DFT results

[rev-vdW-DF2] OH on the unpassivated, Ti-terminated (111) surface of TiN, coverage 1.08 per nm², reacted: split into O (on Ti) and H (on Ti), 1 O-H bond opened (remark: the same calculation in r2SCAN+rVV10 missed its lab check; other products may be lower): reaction energy for chemisorption from the gas, with reaction at the surface (negative = exothermic) = -7.62 eV
[r2SCAN+rVV10] CoCp(CO)2 adsorbed on Si(100)-(2×1), with one F on each dimer atom, coverage 0.85 per nm², reacted: 1 of its O on 1 Si, 1 of its C on 1 Si, inserted into a surface bond, and in the surface 1 Si-Si bond opened (remark: not checked against measurements; other products may be lower): reaction energy for chemisorption from the gas, with reaction at the surface (negative = exothermic) = -0.73 eV
[RPBE-D3//r2SCAN+rVV10] adsorption structure of HfI4 on bare, non-hydroxylated α-Al2O3(0001), coverage 0.73 per nm², reacted: split into HfI3 (on Al and O) and I (on Al), 1 Hf-I bond opened (remark: not checked against measurements; other products may be lower): reaction energy for chemisorption from the gas, with reaction at the surface (negative = exothermic) = -4.81 eV
[rev-vdW-DF2] BuSH adsorbed on bare Ru(0001), coverage 0.99 per nm², reacted: split into C4H9S (on Ru) and H (on Ru), 1 S-H bond opened (remark: the same calculation in r2SCAN+rVV10 missed its lab check; other products may be lower): reaction energy for chemisorption from the gas, with reaction at the surface (negative = exothermic) = -3.22 eV
[r2SCAN+rVV10] tBuNH2 adsorbed on amorphous SiO2 with 4.1 OH per nm², coverage 0.69 per nm², reacted: C4H12N (with H from the surface, unbound) (remark: this method missed its lab check; one small patch, and a learned potential made the glass; the surface is metastable, as it has a lower form; other products may be lower): reaction energy for chemisorption from the gas, with reaction at the surface (negative = exothermic) = -1.33 eV
[rev-vdW-DF2] Ni(CO)4 on clean NiAl(110), coverage 1.08 per nm², reacted: split into NiC3O3 (on Al and Ni) and CO (on Ni), 1 Ni-C bond opened (remark: the same calculation in r2SCAN+rVV10 missed its lab check; other products may be lower): reaction energy for chemisorption from the gas, with reaction at the surface (negative = exothermic) = -2.15 eV
[RPBE] adsorbed HCl on bare Co(0001), coverage 1.19 per nm², reacted: split into Cl (on Co) and H (on Co), 1 Cl-H bond opened (remark: the same calculation in r2SCAN+rVV10 missed its lab check; other products may be lower): reaction energy for chemisorption from the gas, with reaction at the surface (negative = exothermic) = -1.44 eV
[RPBE-D3//r2SCAN+rVV10] Hf(NMe2)4 adsorbed on Si0.5Ge0.5(100)-(2×1), with one Cl on each dimer atom, coverage 0.82 per nm², reacted: HfC8H24N4Cl (with Cl from the surface, on Si) (remark: not checked against measurements; one random arrangement of the alloy; other products may be lower): reaction energy for chemisorption from the gas, with reaction at the surface (negative = exothermic) = -0.64 eV